monoclinic PdPt5GeSi5 (No. 6) was studied in AM05, where its calculated VBM–CBM gap equals 0.00 eV.

Within LAK, tetragonal Y2AsPSe8 (No. 119) (remark: doubtful) is found to have an electronic density of states near the Fermi level (within about 0.4 eV) of 0.092 states/eV per atom.

tetragonal BaLaGaO4 (No. 107) (+3% strain applied along the [001] axis) was studied in PW91, where its calculated VBM–CBM gap equals 2.93 eV.

Pb2SbAuTe5 (P3m1) was studied in optB88-vdW, where its electronic density of states near the Fermi level (within about 0.2 eV) equals 0.626 states/eV per atom.

Within MACE-MPA-0 (machine-learned potential), trigonal Ti3W3C2N4 (No. 156) is found to have a frequency of the lowest Γ-point optical mode (negative values denote imaginary frequencies) of 41.93 cm^-1.

Within DFT-r2SCAN, a sheet of MoSe2 (+2% biaxial strain in its plane) is found to have a ΔE vs. the undeformed cell of 10.73 meV/atom and an average in-plane stress σ2D (+ tensile, − compressive) of 2.708 N/m.

HfGe2Si3N8 (Cm) (+2.4% uniaxial strain along [001]) was studied in DFT-PBEsol, where its lattice parameter a equals 9.962 angstrom, its b-axis length equals 5.774 angstrom, its c-axis lattice parameter equals 5.927 angstrom, its calculated density equals 6.243 g cm⁻³, its mean nearest-neighbour distance equals 1.872 angstrom and its d_min(Hf–first shell) equals 2.065 angstrom.

orthorhombic CrMnO4 (No. 65) (at a pressure of 15 GPa) was studied in DFT-PBE, where its electronic density of states near the Fermi level (within about 0.2 eV) equals 0.325 states/eV per atom, its spin polarisation in the vicinity of the Fermi level equals -69.45 % and its max. atomic spin moment ms equals 2.232 Bohr magnetons.

Within DFT-PBEsol, RbLaSn2O6 (P4/mmm) (+0.75% biaxial strain in the (100) plane) is found to have a c-axis lattice parameter of 8.249 angstrom, a calculated density of 6.759 g cm⁻³, a mean nearest-neighbour distance of 2.202 angstrom, a d_min(Rb–first shell) of 2.882 angstrom, a longest Rb–X distance (X = first-shell neighbor) of 3.129 angstrom and an ε⊥ (normal to the (100) plane) of -0.443 %.

trigonal HgZn7S6Te2 (No. 156) was studied in Stillinger-Weber (force field), where its incompressibility equals 101 GPa.

Within Stillinger-Weber (force field), Cd5Hg2SeTe6 (Imm2) is found to have a frequency of the lowest Γ-point optical mode (negative values denote imaginary frequencies) of 29.87 cm^-1.

Within rev-vdW-DF2, orthorhombic Nb3MoS8 (No. 25) (+1% strain applied along the [001] axis) is found to have an atomic volume of 19.1 A^3/atom.

Within GW (G0W0@PBE), alpha-magnesium chloride ((0001) in-plane biaxial strain of +3%) is found to have a calculated minimum direct energy gap of 7.703 eV. In experiments on unstrained MgCl2 (R-3m), the band gap is 9.2 eV.

InGa2Al2As5 (Cm) (+1% uniaxial strain along [010]) was studied in DFT-PBE, where its direction-averaged hole mass mh (harmonic mean) equals 0.100 mₑ, its ΔE vs. the undeformed cell equals 0.697 meV/atom and its uniaxial normal stress (compression negative) equals 0.931 GPa.

Within MACE-MPA-0 (machine-learned potential), SnGe2N4 (P21/m) is found to have an atomic volume of 14.1 A^3/atom.

AuSn2Sb2 (Aea2) was studied in DFT-PBEsol, where its longest Au–X distance (X = first-shell neighbor) equals 2.937 angstrom.